Computed values

[Cu(C₃H₃N₂)₂]- in aqueous media, linear, singlet, ligand bound by 2 ring N; ligand, in any protonation state: imidazole; B3LYP-D4/C-PCM with no outer waters; max. harmonic vib. freq.: 3246 cm⁻¹
[Al(C₃H₃O₄)(H₂O)₄]2+ cation in aqueous media, octahedral, singlet, ligand bound by 2 carboxyl O, protonated at carboxyl O; ligand, in any protonation state: malonate; B3LYP-D4/C-PCM with no outer waters; max. harmonic vib. freq.: 3803 cm⁻¹
[Ti(C₆H₄O₂)₂(H₂O)₂] (solvent: water), distorted octahedral, singlet, ligand bound by 4 phenolic O; ligand, in any protonation state: catecholate; B3LYP-D4/C-PCM with no outer waters; max. harmonic vib. freq.: 3814 cm⁻¹
[La(OH)(H₂O)₇]2+ cation in aqueous media, singlet complex with a dodecahedral structure; B3LYP-D4/C-PCM with no outer waters; max. harmonic vib. freq.: 3845 cm⁻¹